Simulation summary

r2SCAN + Landauer transport gives the fcc Cu(111) / 15.1 O atoms per nm² / fcc Cu(111) junction (listed from the bottom up, close-packed rows parallel, the two leads aligned) (remark: this method missed its lab check on sharp joins of pure metals; an idealized interface) a specific resistance of 2.24 fΩ m², a mean electron reflection probability of 71.4 % and a Landauer conductance per area of 0.3187 ×10¹⁵ S/m².

PBEsol + Landauer transport gives the (31-43) twin boundary of MoP with the WC structure (remark: the same calculation in r2SCAN missed its lab check on pure metals' clean boundaries) a specific resistance of 1.84 fΩ m², a mean electron reflection probability of 55.9 % and a Landauer conductance per area of 0.3034 ×10¹⁵ S/m².

PBEsol with spin–orbit coupling + Landauer transport gives the (32-53) twin grain boundary in WC (remark: the same calculation in r2SCAN missed its lab check on pure metals' clean boundaries) a specific resistance of 6.10 fΩ m², a mean electron reflection probability of 62.9 % and a Landauer conductance per area of 0.1032 ×10¹⁵ S/m².

LAK + Landauer transport gives the fcc-Au Σ13 symmetric tilt GB with boundary plane (510) and misorientation axis [001] (remark: the same calculation in r2SCAN missed its lab check) a specific resistance of 0.152 fΩ m², a mean electron reflection probability of 11.8 % and a Landauer conductance per area of 0.7757 ×10¹⁵ S/m².

PBEsol + Landauer transport gives the (33-64) twin boundary in WC-type TaN (remark: the same calculation in r2SCAN missed its lab check on pure metals' clean boundaries; a lower structure may exist; sensitive to the cell, as the crystal has few channels) a specific resistance of 52.4 fΩ m², a mean electron reflection probability of 68.8 % and a Landauer conductance per area of 0.01311 ×10¹⁵ S/m².

PBEsol + Landauer transport gives the (21-31) twin boundary of HCP Ti (remark: the same calculation in r2SCAN missed its lab check; may depend on the cell's size; its magnetic state is unsure) a specific resistance of 2.77 fΩ m², a mean electron reflection probability of 63.8 % and a Landauer conductance per area of 0.2297 ×10¹⁵ S/m².